crystal, space group, system, method, remark, surface energy [J m⁻²], experiment
Sn2GeSeTe2, P3m1, "(11-20) slab, 4.3 Å thin film", optB86b-vdW, doubtful: it includes the strain energy of another functional's geometry, 0.37, -
V2N, I41/amd, "(1 1 0) slab, 7.0 Å thin film", PET-MAD-S 1.6 (machine-learned potential), -, 3.19, -
Ni2B, I4/mcm, "(1 0 1) slab, 8.0 Å thin film", PET-OMat-S (machine-learned potential), -, 2.27, -
AlBN2, P3m1, "(11-20) slab, 10.0 Å thin film", DFT-PBEsol, -, 0.98, -
zinc blende GaP, F-43m, "(1 1 0) slab, 9.6 Å thin film", PBE+D3(BJ), -, 1.02, "surface energy 1.9 J/m² (zinc-blende, (110) face)"
TiNb3O8, Cmmm, "(0 1 0) slab, 6.9 Å thin film", MACE-MPA-0 (machine-learned potential), -, 0.54, -
CdSnPAs, R3m, "(11-20) surface, 4.2 Å film", DFT-PBEsol, -, 0.38, -
Ti2HfN3, Immm, "(0 0 1) slab, 4.6 Å thin film", PET-MAD-S 1.6 (machine-learned potential), -, 3.21, -